Calculated properties

At the detailed balance with unit sticking on optB88-vdW//rev-vdW-DF2 level, HN(CH3)2 adspecies on the Al termination of Ni2Al3(10-11) (remark: the same calculation in rev-vdW-DF2 missed its lab check on binding energies) shows a log10(k_des/s⁻¹) at 200 °C of 3.4, a log10(k_des/s⁻¹) at 300 °C of 5.7 and a log10(k_des/s⁻¹) at 400 °C of 7.3.